Calculated properties

1. hydroxyl-terminated bixbyite In2O3(111) with 3.4 bridging OH groups per square nanometer, N atom (in C4H12NSi; bonded to 2 C and Si, and to In of the surface) of the adsorbed product of the step O-H* + SiH2(NEt2)2 → O-SiH2(NEt2)* + HNEt2, surface concentration Γ = 0.56 nm⁻²: r²SCAN+rVV10 (remark: the product may have lower forms) length of the shortest nitrogen–carbon bond 1.49 Å, largest bond length d(N–C) 1.50 Å, bond length d(N-Si) 1.79 Å, d(N–In_surf) 2.47 Å, vertical offset Δz from the highest non-H atom of the pre-adsorption surface 1.1 Å
2. wurtzite gallium mononitride, vacancy-Be pair (V_{N}–Be_{Ga}), charge +1, spin 1/2, about C3v symmetry, nucleus: N with 4 Ga at 1.91 to 1.97 Å, 1.91 Å from the atom with the most spin, mean of 3 alike: PBEsol on HSE06 geometries (remark: this charge is never the stable one) ¹⁴N isotropic hyperfine coupling constant 6.92 MHz, nitrogen-14 anisotropic hyperfine parameter (A∥ − a)/2 1.85 MHz, quadrupolar coupling constant CQ for nitrogen-14 0.58 MHz, net unpaired spin inside the atomic Voronoi polyhedron 0.038 electrons
3. aluminium trifluoride, F knock-on, α-AlF3 structure, struck atom bonded to 2 Al, 176-atom cell, T = 0 K, recoil about 3° from one bond vector, aimed at that neighbour, 3° off the nearest bond vector, 124° to the c axis, passing 0.1 Å from the Al atom 1.8 Å ahead, one 56.3 eV recoil run: r²SCAN molecular dynamics (remark: the pseudopotentials are a few % off in the closest collision) distance of the primary knock-on atom (PKA) from its initial position at 2.83 fs 0.66 Å, distance of the primary knock-on atom (PKA) from its initial position at 4.3 fs 0.91 Å, distance of the primary knock-on atom (PKA) from its initial position at 6.13 fs 0.99 Å, distance of the primary knock-on atom (PKA) from its initial position at 9.44 fs 0.86 Å, distance of the primary knock-on atom (PKA) from its initial position at 13.42 fs 0.64 Å, distance of the primary knock-on atom (PKA) from its initial position at 20.31 fs 0.30 Å
4. ordered Hf0.5Zr0.5O2 [Pc], N-Al pair (N_{O}–Al_{Zr}), polar orthorhombic phase, Hf and Zr in alternate (001) planes, charge +3, spin 1/2, on the O site with 1 Hf and 2 Zr at a mean 2.11 Å, about C1 symmetry, nucleus: Zr with 7 O at 2.09 to 2.30 Å, 3.01 Å from the atom with the most spin: hybrid DFT (HSE06) (remark: the isotropic part is numerically unsure by about 3 MHz; the isotropic part lacks core polarization) ⁹¹Zr principal hyperfine coupling constant of smallest magnitude -2.56 MHz, A(⁹¹Zr) principal value (middle in magnitude) -2.82 MHz, ⁹¹Zr hyperfine interaction tensor eigenvalue of greatest magnitude -5.84 MHz
5. amorphous ternary oxide containing gallium and zinc in a mole ratio of 2 to 1, Zn atom (bonded to 4 O; 3.96 Å from the defect) at an O vacancy holding one H (charge -1; as H on metal; the missing O was bonded to 2 Ga and 1 Zn; nearest metals Ga at 1.4 Å, Zn at 1.8 Å, Ga at 2.2 Å, Ga at 3.1 Å and Ga at 3.2 Å): DFT (r2SCAN) (remark: such values missed their lab check; a learned potential made the glass; metals trap two of the electrons) C_Q(⁶⁷Zn) 14.4 MHz, ηQ 0.69
6. α-quartz SiO2(0001) slab with 2.8 HCl adsorbed per nm² of its initially bare, Si–O–Si-bridged face, reaction HCl(g) → HCl(surface, split or whole), lateral cell area of 1.44 nm²: RPBE//r²SCAN+rVV10 (remark: not checked against measurements; a rebuilt layer, which a real surface needn't reach) ΔEr averaged over the coverage interval starting at 1.4 nm⁻² and ending at this coverage -0.46 eV
7. HCO/Ir(111) precovered with hfac at a density of 1.9 nm⁻², 1.61 nm² cell, hfac: hexafluoroacetylacetonate: RPBE//rev-vdW-DF2 (remark: the same calculation in rev-vdW-DF2 missed its lab check on clean surfaces) formation energy w.r.t. CH4(g) + H2O(g) + H2(g) 2.01 eV
8. interstitial Ba in amorphous Si2N2O, q = 0, average of the lowest-energy sites of the cells: DFT (r2SCAN) (remark: a learned potential made the glass; the guest binds to a flaw of the glass in some cells) total spin magnetic moment 0.0 μB
9. monoclinic gallium sesquioxide, vacancy-S pair (V_{O}–S_{O}), first O site 3-coordinate by Ga, mean 1.91 Å, second O site 3-coordinate by Ga, mean 1.87 Å, spin-only moments 1 μB (charge +1) and 0 μB (charge 0), charge +1 in a higher-lying local minimum: DD-r²SCAN (remark: one charge is never the lowest (negative U); the host also self-traps holes; such values missed their lab check) photoluminescence linewidth at 0 K for recombination of a valence-band hole with the defect in charge state 0 0.49 eV
10. amorphous Na2Si2O5 network, one N2 molecule, most stable site in a single supercell, center 1.07 Å from the nearest unperturbed host atom, shortest guest–host distance d(N–Na) = 2.51 Å: r²SCAN on r²SCAN+rVV10 geometries (remark: not checked against measurements; a learned potential made the glass; bonds of the glass change) E_sol (vs. free gas, < 0 if bound) 0.44 eV
11. W/o-Hf0.5Zr0.5O2/W stack in short circuit ((001)-oriented Pca2_1 film, (110)-oriented metal), 8 cation planes thick, ordered alloy, bcc W strained to fit the film, abrupt single-domain model, polarization counted from cubic fluorite, with 1 O added for each outermost cation at its top interface, at the top electrode: PBEsol with a finer k-mesh on r²SCAN+rVV10 geometries (remark: the same calculation in r2SCAN+rVV10 missed its lab check; includes any change in the interface's bonding) electron barrier with polarization pointing away from the electrode minus that with it pointing toward the electrode 0.52 eV
12. monoclinic ZrO2 [P21/c], Hf on Zr's site next to Ti on Zr's site, charge -2, spin 1, about C1 symmetry, nucleus: O with 2 Zr at 1.98 to 2.08 Å and 1 Ti at 2.15 Å, 2.15 Å from the atom with the most spin: DD-PBE0 on HSE06 geometries isotropic hyperfine interaction with the oxygen-17 nucleus 1.32 MHz, anisotropic part b of the ¹⁷O hyperfine interaction (A∥ = a_iso + 2b) 0.47 MHz, CQ(¹⁷O) 0.34 MHz, net unpaired spin inside the atomic Voronoi polyhedron 0.019 electrons
13. amorphous Ga-Zn oxide (Ga:Zn = 1:1), O atom (bonded to 2 Ga and 1 Zn; 3.13 Å from the defect) at interstitial H (charge +1; as a hydroxyl; nearest metals Ga at 2.4 Å, Zn at 2.5 Å, Ga at 2.6 Å, Zn at 3.1 Å and Zn at 3.1 Å): LAK on r²SCAN geometries (remark: such values missed their lab check; a learned potential made the glass; includes a lasting rearrangement of the glass) ¹⁷O quadrupolar coupling constant C_Q 4.75 MHz
14. wurtzite zinc monoxide [P63mc], Si-Cu pair (Si_{Zn}–Cu_{Zn}), charge +2, spin 1/2, about C1 symmetry, nucleus: Cu with 3 O at 1.88 to 1.89 Å, part of the defect and with the most spin: DD-PBE0 on HSE06 geometries (remark: transition-metal guests' couplings missed their lab check; much of the isotropic part may be the PAW potential's error; the orbital term is left out, and may be large) Fermi contact contribution to the ⁶³Cu hyperfine coupling -259 MHz
15. interstitial Ru in amorphous ZrSiO4, charge state q = +2, electron chemical potential at midgap, average over the cells' most stable sites: DFT (r2SCAN) (remark: not checked against measurements; a learned potential made the glass) solution energy with bulk ruthenium as the reference state 2.66 eV, dissolution energy with respect to a free Ru atom -3.61 eV
16. amorphous In-Ga-Zn oxide (In:Ga:Zn = 3:2:1), O atom (neighbours Ga at 1.91 Å (which has 5 O), In at 2.06 Å (6 O), In at 2.18 Å (6 O), In at 2.32 Å (6 O); 2.36 Å from the defect) at an O vacancy (charge +2; the missing O was bonded to 3 In and 1 Zn; nearest metals In at 2.3 Å, In at 2.3 Å, Zn at 2.5 Å, In at 2.5 Å and Ga at 3.4 Å), 1 eV broadening, energy scale calibrated to ZnO's measured peak: r²SCAN with half a core hole (remark: not checked against measurements; a learned potential made the glass; includes a lasting rearrangement of the glass) cross section at the 1st of 4 maxima in the O K-edge NEXAFS spectrum 1.29 Mb, maximum cross-section σ_max of O K-edge absorption peak 2 of 4 0.93 Mb, O K-edge NEXAFS cross section at the 3rd of 4 maxima 0.74 Mb, σ_abs at the 4th of 4 O K-edge maxima 0.41 Mb
17. As substituting for the C atom at a dangling-bond site (three Si back bonds) near the interface between SiO2 and the polar faces of 4H-SiC, 0.9 Å into the 4H-SiC from its (000-1) carbon-face interface with SiO2 (interface 2): TASK (remark: one site in one model; shallow levels aren't counted) energetically favored charge state across the whole 4H-SiC bandgap 0.00 e
18. amorphous In-Ga-Zn oxide (In:Ga:Zn = 1:4:1), O atom (bonded to 3 Ga; 3.16 Å from the defect) at interstitial H (charge -1; as a hydroxyl; nearest metals Ga at 2.3 Å, Ga at 2.5 Å, Ga at 2.5 Å, Ga at 2.6 Å and Ga at 2.7 Å): DFT (r2SCAN) (remark: not checked against measurements; a learned potential made the glass; it may ionize in a larger cell; metals trap two of the electrons, and in HSE06 such forms are almost never as stable as charge +1; without the cell's charged background, about 0.2 eV higher per unit of positive charge; with the core hole its sign may differ) initial-state O 1s core-level binding energy shift relative to the O average in the defect-free film 0.44 eV, O 1s binding energy shift without final-state effects, relative to the same atom in the absence of the defect -0.34 eV
19. thermal ALD of CoAl on Al/Co-terminated CoAl(110) from Co(acac)3, then AlH(CH3)2, doses: 10 Pa for 2 s then 100 Pa for 10 s, with 5 s purges, acac: acetylacetonate: a mean-field microkinetic model on RPBE//rev-vdW-DF2 (worse than guessing on published processes) (remark: this model missed its lab check; the model has no sink for the precursor's carbon, so any that stays limits growth; no growth of CoAl, with solid C favoured; that may be false, as this functional puts deposition too far uphill; not yet steady) net Al growth per cycle at 300 °C 0.031 atoms/nm²
20. (0001) surface of β-Si3N4 covered with NH2 (6.0 nm⁻²) and NH (6.0 nm⁻²), reaction N-H* + Si(OMe)4 → N-Si(OMe)3* + MeOH (first ligand exchange), periodic cell with a 1.50 nm² cross section: r²SCAN+rVV10 saddle-point distance R(H···O) of the bond formed in the reaction 1.23 Å, saddle-point distance R(Si···N) of the bond formed in the reaction 1.81 Å, TS bond length of the scissile N-H bond 1.25 Å, TS bond length of the scissile Si-O bond 2.09 Å, lower limit of the transition-state imaginary vibrational frequency 952 cm-1
21. amorphous ternary oxide containing indium and zinc in a mole ratio of 2 to 1, O atom (bonded to 3 In and 1 Zn; to 3 In without the defect; 2.70 Å from the defect) at interstitial H (charge -1; as H on metal; nearest metals In at 2.0 Å, In at 2.1 Å, In at 2.8 Å, In at 3.0 Å and Zn at 3.0 Å): DFT (r2SCAN) (remark: such values missed their lab check; a learned potential made the glass; usually not the lowest form at this charge; includes a lasting rearrangement of the glass) ¹⁷O quadrupolar coupling constant C_Q 2.00 MHz, ηQ 0.72
22. reaction Al(N(CH3)2)3* → Al(N(CH3)2)2* + N(CH3)2* on Al-terminated RuAl(100) precovered with 1.9 acac per nm², 1.61 nm² cell, acac: acetylacetonate: rev-vdW-DF2 (remark: this method missed its lab check on clean surfaces' barriers; the barrier may be far too high, as the path may not begin at the reactant's lowest pose; the layer rearranges into a higher form than its reference, and a lower one may exist) transition-state energy relative to the adsorbed reactant 1.14 eV, apparent activation energy relative to the gas-phase reactant -1.81 eV, ETS(covered) − ETS(clean), both relative to the gas phase 0.35 eV
23. Hf-O bond breaking by HF(aq) plus H3O⁺(aq) in HfO2 modeled as a Hf(OH)F2-OHf(OH)3 cluster, 3 more waters included explicitly, 1 mol dm⁻³ etchant with its components already associated, metal first takes up the new ligand: LC-ωPBE-D3(BJ)/SMD//B3LYP-D4 (remark: this method missed its lab check; includes the metal's uptake of water; the metal may hold too few waters; forms with a further bridge, which can be much lower, were left out) free energy of the pre-reaction complex with respect to the isolated reactants at 25 °C -170.4 kJ/mol, free energy of intermediate 1 (bond not yet cleaved, new ligand other than water bound to the metal) at 25 °C with respect to the separated reactants -196.1 kJ/mol, free energy of the second transition state (2 hydrogen transfers) with respect to the isolated reactants at 25 °C -158.0 kJ/mol, Gibbs free energy of the second intermediate (bond intact, new non-water ligand on the metal) relative to the separated reactants at 25 °C -209.7 kJ/mol, Gibbs free energy of TS3 (Hf-O bond cleavage) relative to the separated reactants at 25 °C -148.2 kJ/mol, Gibbs free energy of the product complex relative to the separated reactants at 25 °C -193.7 kJ/mol
24. SiH2Cl2* on Si-terminated tetragonal WSi2(112) precovered with 14.5 Si*/nm², simulation cell of 1.24 nm² in the surface plane: rev-vdW-DF2 (remark: this method missed its lab check on clean surfaces; the surface itself rearranges; the layer rearranges into a lower form than its reference; an adsorbed state may be short-lived; the search may have missed a lower arrangement of the layer) adsorption energy E_ads (negative = bound) -0.59 eV, adsorption energy relative to that on the clean surface (positive = destabilized) -0.20 eV
25. gas-phase dissociative ionization e⁻ + GaH(NMe2)2 → GaH(NMe2) + NMe2⁺ (rearranged) + 2 e⁻: CCSD(T)//ωB97X-D3(BJ) (remark: not checked against measurements) 0 K thermochemical threshold energy 9.05 eV
26. ordered Mg0.125Zn0.875Se [F-43m], Sr-for-Mg substitution, ordered alloy: DFT (r2SCAN) nearest-neighbour distance dNN of Sr (neighbour: Se), charge 0 2.85 Å, displacement of Sr from the lattice site in charge state 0 0.04 Å
27. acid dissociation [Au(C2H9N2)(OH)]⁺ ⇌ [Au(C2H8N2)(OH)] + H⁺ in water, ligand, in any protonation state: ethylenediamine: LC-ωPBE-D3(BJ)/SMD//B3LYP-D4 with no outer waters and a literature proton hydration energy (remark: the same calculation in ωB97M-V/SMD missed its lab check; the method's mean absolute error on like measurements is 4.1 log units) pK_a at 25 °C 9.1
28. solid Al2(C17H32N3)2(OMe)2(Me)2 (C17H32N3 has SMILES CCN(CC)C(=NC1CCCCC1)[N-]C1CCCCC1), molecular crystal, space group C2/c, Z = 2 in the primitive cell: PBE0-D4//rev-vdW-DF2 (remark: the same calculation in rev-vdW-DF2 missed its lab check on differences between like compounds; melting and decomposition are ignored; this method overstates metal-organics' vapor pressures, on average over tenfold) decadic logarithm of the saturation pressure p_sat in Pa at 25 °C -7.0, decadic logarithm of the saturation pressure p_sat in Pa at 200 °C 3.2, decadic logarithm of the saturation pressure p_sat in Pa at 250 °C 4.9, decadic logarithm of the saturation pressure p_sat in Pa at 300 °C 6.3, T_subl at p_sat = 1 Torr 445 K
29. Si(111) with hydrogen termination, reaction SnCl2(g) + H* → SnHCl2* (insertion in a surface bond) at a surface Si atom, periodic cell with a 1.15 nm² cross section: HSE06-D3(BJ)//r²SCAN+rVV10 (remark: not checked against measurements) ΔE‡ relative to the adsorbed reactants 1.47 eV, ETS relative to the separated reactants 0.81 eV, reverse barrier 1.51 eV, effective activation barrier E_eff (maximum height of any state above any preceding state) 1.47 eV
30. ferroelectric orthorhombic hafnium(IV) oxide, In-for-Hf substitution, charge -2, spin 1/2, about C1 symmetry, nucleus: O with 3 Hf at 2.10 to 2.17 Å and 1 In at 2.26 Å, 2.26 Å from the atom with the most spin: r²SCAN on HSE06 geometries (remark: this charge is never the stable one; the electron may be partly the host's own; in a test radical the isotropic part was over 25% off the all-electron value) isotropic hyperfine interaction with the oxygen-17 nucleus -81.5 MHz, anisotropic part b of the ¹⁷O hyperfine interaction (A∥ = a_iso + 2b) -5.03 MHz
31. the reaction SiHI* → SiH* + I* on Si-terminated HfSi(210) (axes b < c < a): optB88-vdW//rev-vdW-DF2 (remark: not checked against measurements) reaction energy with each species adsorbed separately -0.08 eV
32. amorphous phase of In-Ga-Zn-O with 2:3:1 cation stoichiometry, In atom (bonded to 6 O; 3.33 Å from the defect) at an O vacancy holding one H (charge +1; as H on metal; the missing O was bonded to 1 In, 1 Ga and 2 Zn; nearest metals Zn at 1.9 Å, Zn at 2.0 Å, Ga at 2.1 Å, In at 2.4 Å and In at 3.3 Å): DFT (r2SCAN) (remark: such values missed their lab check, which had only other elements; a learned potential made the glass) C_Q(¹¹⁵In) 154 MHz, ηQ 0.66